When V4MoSn in #123 is calculated with r2SCAN, the electronic density of states N(E_F) with SO coupling is 0.61 per eV per atom.
When NiV2Te4 in #12 is calculated with r2SCAN, the electronic density of states N(E_F) with SO coupling is 0.32 per eV per atom.
We ran r2SCAN on MnCuAu4 in #12 and found that its electronic density of states N(E_F) with SO coupling is 0.35 per eV per atom.
When HfPd3 in #166 is calculated with r2SCAN, the electronic density of states N(E_F) with SO coupling is 0.27 per eV per atom.